Simulation summary

Compound; Symmetry; Case; Method; Remark; Result
tetragonal Ca2PdH4; I4/mmm; -; SCAN; doubtful: it includes the strain energy of another functional's geometry; E_form -0.65 eV per atom
monoclinic FeNi4Al (100); C2/m; 7.6-Å-thick slab; DFT-PBEsol; -; calculated Eg 0.00 eV
Zr3S; Cmcm; (010) surface, 10.0 Å film; hybrid DFT (HSE06); -; DOS within ~0.2 eV of EF 0.740 states/eV per atom
tetragonal Co2ZnAl3; P4/mmm; -; PBEsol+DMFT; -; "largest persistent d-electron local moment in the paramagnet 0.230 Bohr magnetons; largest instantaneous d-shell magnetic moment 1.320 Bohr magnetons; m*/m_band 1.451"